Calculated properties

beta-silicon nitride, interstitial oxygen, in the lowest form on its migration path
functional: hybrid DFT (HSE06)
remark: a rival form or path lies close; not checked against measurements
minimum eigenvalue of the elastic dipole tensor P(q = -2), electron chemical potential at the VBM (positive for a defect that expands the host): -1.4 eV
middle of the three eigenvalues of the elastic dipole P, charge state q = -2, Fermi level pinned at the VBM, P > 0 for expansion: 3.2 eV
elastic dipole tensor, max. principal value (q = -2, E_F at VBM, > 0 for expansion): 16.0 eV

(Al, Ta) co-doped monoclinic ZrO₂ (P21/c) with 3.12% Al and 3.12% Ta on the cation sites, stress-free, one quasi-random Zr30AlTaO64 cell
functional: DFT (r2SCAN)
remark: not checked against measurements
average high-frequency dielectric constant ε_∞: 4.84

wurtzite Al₀.₇₅Sc₀.₂₅N in which Be replaces 4.17% of the cations and O replaces 4.17% of the anions, stress-free, one quasi-random Al34Sc12Be2N46O2 cell
functional: r2SCAN+rVV10
piezoelectrically stiffened longitudinal sound velocity along the c axis: 9.34 km/s

stepped 4H-SiC(000-1) surface with bilayer steps, H-terminated except at the reaction site, reaction SiH4(g) → SiH3* + H* (dissociative adsorption) at two neighbouring atoms of a step's edge (bare Si and bare Si), 2.62 nm² cell
functional: rev-vdW-DF2//r2SCAN+rVV10
remark: r2SCAN+rVV10 missed its lab check on barriers; a barrierless path may exist; a spin crossing wasn't calculated; a structure isn't fully relaxed; its electronic state is in doubt
activation barrier from the adsorbed state: -0.07 eV
transition-state energy relative to the separated reactants: -0.34 eV
maximum uphill energy along the reaction pathway, from any state to any later one: 0.00 eV

amorphous InGaZnO₄ generated with a cooling rate of 270 K/ps, Zn atom (bonded to 4 O; 3.52 Å from the defect) at an O vacancy holding one H (charge +1; as H on metal; the missing O was bonded to 1 In and 3 Zn; nearest metals Zn at 1.9 Å, Zn at 2.3 Å, In at 2.6 Å, Zn at 2.9 Å and Ga at 3.2 Å)
functional: DFT (r2SCAN)
remark: not checked against measurements; a learned potential made the glass; includes a lasting rearrangement of the glass; without the cell's charged background, about 0.2 eV higher per unit of positive charge; with the core hole its sign may differ
Zn 1s binding energy shift without final-state effects, relative to the Zn average in the defect-free film: -0.42 eV
initial-state Zn 1s core-level shift (CLS) from the same atom's binding energy in the pristine structure: -0.16 eV

m-hafnium oxide, pair made of interstitial hydrogen and interstitial hydrogen, charge -1, spin 1/2, about Ci symmetry, nucleus: O with 4 Hf at 2.13 to 2.28 Å, 2.73 Å from the atom with the most spin, mean of 2 alike
functional: hybrid DFT (HSE06)
remark: this charge is never the stable one
smallest-magnitude principal value of the ¹⁷O hyperfine tensor: -1.44 MHz
¹⁷O principal hyperfine coupling constant (middle by magnitude): -1.67 MHz
¹⁷O HFC principal value A_ii (greatest in magnitude): -9.48 MHz
core correction A_1c to the ¹⁷O Fermi-contact hyperfine coupling: 1.73 MHz

Mo(110), with half a layer of O in threefold hollows (2×1), C atom (in CH3; bonded to 3 H, and to 3 Mo of the surface) of reacted InMe3 (split into CH3In (on Mo) and 2 × CH3 (on Mo)), coverage 0.89 per nm²
functional: r2SCAN ΔSCF on r2SCAN+rVV10 geometries
remark: its lab check passed, but had no case like this; other products may be lower
Fermi-referenced C 1s XPS binding energy calibrated to a single measured peak: 283.96 eV

gas-phase dissociative ionization e⁻ + MoEtCl4 → MoCl4 + C2H5⁺ + 2 e⁻
functional: r2SCAN-D4//ωB97X-D3(BJ)
remark: not checked against measurements
E_th (thermochemical, 0 K): 9.16 eV